Calculated properties

reaction IrCp(CO)2* → IrCp(CO)* + CO* on Ir(211) precovered with 5.5 H per nm², slab cell with a surface area of 1.82 nm² by rev-vdW-DF2 -> Ir-C separation at the saddle point for the dissociating bond 2.41 angstrom, ν_imag of the transition state (magnitude, slab frozen) 188 cm-1, net Bader charge of the adsorbate at the transition state -0.25 e, zero-point energy contribution to the forward activation barrier -0.03 eV